Calculated properties

compound	symmetry	system	method	remark	result
tetragonal CoSn2	I4/mcm, tetragonal	-	r²SCAN	-	density of electronic states g(E) within roughly 0.2 eV on either side of the Fermi level 0.450 states/eV per atom
ZrS	P4/nmm	(100) surface, 16.1 Å film	PBEsol	-	density of electronic states g(E) within roughly 0.2 eV on either side of the Fermi level 0.566 states/eV per atom
monoclinic Sr3Mg2Zn7(100)	C2/m, monoclinic	14.0 Å thick layer	PBEsol	-	density of electronic states g(E) within roughly 0.2 eV on either side of the Fermi level 0.595 states/eV per atom
RhCu5Al6	Cmmm	(010) surface, 12.6 Å film	PBEsol	-	density of electronic states g(E) within roughly 0.2 eV on either side of the Fermi level 0.254 states/eV per atom
Y2Pd2Ga	P4/mbm	-	HISS	doubtful	density of electronic states g(E) within roughly 0.2 eV on either side of the Fermi level 0.315 states/eV per atom
tetragonal IrCoGe4	P4/mmm, tetragonal	-	r2SCAN+rVV10	-	density of electronic states g(E) within roughly 0.2 eV on either side of the Fermi level 0.376 states/eV per atom
cubic SrLaAgIn	F-43m, cubic	-	HSE06	-	density of electronic states g(E) within roughly 0.2 eV on either side of the Fermi level 0.624 states/eV per atom; Fermi-surface average of vF 4.735 10⁵ m/s
tetragonal Nb5W3	P4/mmm, tetragonal	-	r2SCAN+SOC	-	density of electronic states g(E) within roughly 0.2 eV on either side of the Fermi level 0.839 states/eV per atom
monoclinic La3Rh4Ga2(010)	C2/m, monoclinic	6.3 Å thick layer	HSE06	-	density of electronic states g(E) within roughly 0.2 eV on either side of the Fermi level 0.399 states/eV per atom
tetragonal Co3Pd(100)	I4/mmm, tetragonal	3.6 Å thick layer	TM	-	density of electronic states g(E) within roughly 0.2 eV on either side of the Fermi level 1.020 states/eV per atom; near-EF spin polarization -65.43 %; highest spin magnetic moment among all atomic sites 1.985 μB
orthorhombic Pd3Se	Cmcm, orthorhombic	-	r²SCAN	-	density of electronic states g(E) within roughly 0.2 eV on either side of the Fermi level 0.341 states/eV per atom
hexagonal CsCoF3(11-20)	P6_3/mmc, hexagonal	6.2 Å thick layer	PBEsol	-	density of electronic states g(E) within roughly 0.2 eV on either side of the Fermi level 0.977 states/eV per atom; near-EF spin polarization -100 %; highest spin magnetic moment among all atomic sites 2.566 μB
tetragonal MnCo3Ga4(110)	P4/mmm, tetragonal	3.9 Å thick layer	r²SCAN	-	density of electronic states g(E) within roughly 0.2 eV on either side of the Fermi level 0.463 states/eV per atom; near-EF spin polarization -41.72 %; highest spin magnetic moment among all atomic sites 4.137 μB
tetragonal La2Zn2In(100)	P4/mbm, tetragonal	7.2 Å thick layer	r2SCAN+SOC	-	density of electronic states g(E) within roughly 0.2 eV on either side of the Fermi level 0.962 states/eV per atom
hexagonal SrTiSn3(11-20)	P6_3/mmc, hexagonal	3.5 Å thick layer	HISS	-	density of electronic states g(E) within roughly 0.2 eV on either side of the Fermi level 0.673 states/eV per atom
Mg3LaY2Ir3	Amm2	(010) surface, 18.8 Å film	mBEEF	-	density of electronic states g(E) within roughly 0.2 eV on either side of the Fermi level 0.457 states/eV per atom
HfTiN2	P-3m1	(10-10) surface, 8.9 Å film	r²SCAN	-	density of electronic states g(E) within roughly 0.2 eV on either side of the Fermi level 0.343 states/eV per atom
tetragonal Y4Sc3(101)	I4/mmm, tetragonal	3.4 Å thick layer	HSE06	-	density of electronic states g(E) within roughly 0.2 eV on either side of the Fermi level 1.839 states/eV per atom
B1 NdN(110)	-	3.5 Å thick layer	PBEsol	-	density of electronic states g(E) within roughly 0.2 eV on either side of the Fermi level 2.570 states/eV per atom; near-EF spin polarization 98.99 %; highest spin magnetic moment among all atomic sites 2.787 μB
tetragonal Y3Au2Zn	P4/mmm, tetragonal	-	HSE06	-	density of electronic states g(E) within roughly 0.2 eV on either side of the Fermi level 0.521 states/eV per atom
orthorhombic Mg4La2PtAg(110)	Amm2, orthorhombic	7.8 Å thick layer	HSE06	-	density of electronic states g(E) within roughly 0.2 eV on either side of the Fermi level 0.575 states/eV per atom
cubic TiV2Ru(110)	F-43m, cubic	10.6 Å thick layer	r²SCAN	-	density of electronic states g(E) within roughly 0.2 eV on either side of the Fermi level 1.141 states/eV per atom
LaRuCoB2	I-4m2	(100) surface, 5.6 Å film	PBEsol	-	density of electronic states g(E) within roughly 0.2 eV on either side of the Fermi level 0.629 states/eV per atom
Hf3MoRu2	-	(110)-oriented film, around 11 Å in thickness	r²SCAN	-	density of electronic states g(E) within roughly 0.2 eV on either side of the Fermi level 0.881 states/eV per atom
hexagonal TiAg2	P6/mmm, hexagonal	-	rev-vdW-DF2	-	density of electronic states g(E) within roughly 0.2 eV on either side of the Fermi level 0.876 states/eV per atom; Fermi-surface average of vF 3.710 10⁵ m/s
Ni6SiS2	I4mm	-	SG4	-	density of electronic states g(E) within roughly 0.2 eV on either side of the Fermi level 0.588 states/eV per atom
orthorhombic Ru3Rh2CoAl6(001)	Immm, orthorhombic	6.3 Å thick layer	HSE06	-	density of electronic states g(E) within roughly 0.2 eV on either side of the Fermi level 0.328 states/eV per atom
hexagonal Ti4InBiN2	P-6m2, hexagonal	-	r2SCAN+SOC	-	density of electronic states g(E) within roughly 0.2 eV on either side of the Fermi level 0.636 states/eV per atom
InBi	P-6m2	(11-20) surface, 5.1 Å film	optPBE-vdW	doubtful	density of electronic states g(E) within roughly 0.2 eV on either side of the Fermi level 0.534 states/eV per atom
rhombohedral Co2Cu3Al2(11-20)	R3m, rhombohedral	5.2 Å thick layer	r²SCAN	-	density of electronic states g(E) within roughly 0.2 eV on either side of the Fermi level 0.531 states/eV per atom; highest spin magnetic moment among all atomic sites 2.091 μB
rhombohedral BaPdInGa	R3m, rhombohedral	-	rMS-RPBEl	-	density of electronic states g(E) within roughly 0.2 eV on either side of the Fermi level 0.728 states/eV per atom; Fermi-surface average of vF 4.203 10⁵ m/s
YAl	Cmcm	-	HSE12+SOC	-	density of electronic states g(E) within roughly 0.2 eV on either side of the Fermi level 0.801 states/eV per atom; Fermi-surface average of vF 3.723 10⁵ m/s